| Formula | Space group | Functional | Result |
|---|---|---|---|
| Sr5Ge2Si | I4/mcm, tetragonal | r2SCAN meta-GGA | mean Bader basin volume (Sr) 23.5 Å³; mean Bader basin volume (Ge) 41.2 Å³; mean Bader basin volume (Si) 61.7 Å³ |
| Hf4AuInN2 | P-6m2 | r2SCAN meta-GGA | mean Bader basin volume (Hf) 13.8 Å³; mean Bader basin volume (Au) 25.3 Å³; mean Bader basin volume (In) 25.8 Å³; mean Bader basin volume (N) 12.1 Å³ |